Simulation summary

formula	space group	theory	C_abs/V of a small sphere in water (400–700 nm) [μm²/μm³]	C_abs/V of a small sphere in water (700–1350 nm) [μm²/μm³]
Y2PdAs2	P63mc, No. 186	r²SCAN	15	2.5